Crystal & Case & Method & Remark & Result \\
\hline
gas-phase dissociative ionization e⁻ + FeCp(OH) → FeCp⁺ + OH + 2 e⁻ & - & CCSD(T)//ωB97X-D3(BJ) & not checked against measurements & 0 K thermochemical threshold energy 11.30 eV \\
gaseous SiMe(OH)2 & name: dihydroxo(methyl)silicon & binary-encounter-Bethe (BEB) theory on G0W0 levels//ωB97X-D3(BJ) & not checked against measurements & electron-impact ionization rate constant (Maxwellian EEDF, T_e = 2 eV) 3.3e-16 m³/s; electron-impact ionization rate constant (Maxwellian EEDF, T_e = 3 eV) 2.2e-15 m³/s; electron-impact ionization rate constant (Maxwellian EEDF, T_e = 5 eV) 1.3e-14 m³/s; electron-impact ionization rate constant (Maxwellian EEDF, T_e = 10 eV) 6.9e-14 m³/s \\